Computed values

Q: What does r²SCAN+rVV10//rev-vdW-DF2 give for solid Lu(C13H32N3Si2)(hmds)2 (C13H32N3Si2 has SMILES CC(C)N=C([N-]C(C)C)N([Si](C)(C)C)[Si](C)(C)C) (molecular crystal, space group P21/c, 4 formula units per primitive cell, hypothetical packing copied from the Ce analogue) (remark: the same calculation in rev-vdW-DF2 missed its lab check on differences between like compounds)?
A: The electronic sublimation energy (no vibrational corrections) is 163.1 kJ mol⁻¹ and the enthalpy of sublimation at 298 K, estimated as the static sublimation energy minus 2RT is 158.2 kJ mol⁻¹.

Task: estimate the r2SCAN result for defect complex V_O + 2 F near the heterointerface of an amorphous HfO2 film on amorphous SiO2 (0.8 Å into the amorphous SiO2 from interface 1) (remark: one site in one model; a nearby site is lower; a lower state of another sort isn't counted; not checked against measurements).
Answer: binding energy, positive = bound, referenced to 2 separate F interstitial atoms 4.8 Å into the amorphous SiO2, at EF = EV(a-HfO2) 6.20 eV